Compound; Symmetry; Case; measured; Method; Theoretical band gap [eV]
alpha-PbO; -; -; band gap 1.9 eV (tetragonal, indirect); PBE0@PBE; 2.7
rhombohedral Al4P2AsSb; R3m; (11-20) surface plane, slab thickness = 10.1 Å; -; DFT-LDA; 0.4
β-Ge3N4; P63/m; -; -; HSE06@PBE; 3.6
Hf2ZrTiO8; C222; -; -; HSE06 hybrid DFT; 4.5